- monoclinic B4C (boron carbide) (space group Cm, #8), Pd interstitial: r2SCAN with HSE06 band edges (remark: a lower state may be missing; less sure for a partly filled d or f shell; an unsure finite-size correction; the host's gap may be too narrow) (2+/+) charge transition level above the VBM 0.32 eV, (2+/+) charge transition level below the CBM 3.47 eV
- A-lanthanum(III) oxide, N–Al complex (N_O–Al_La), energetically preferred configuration in each charge state: HSE (remark: its two charges lie on unlike sites or axes; not checked against measurements) (4+/2+) charge transition level above the VBM 1.89 eV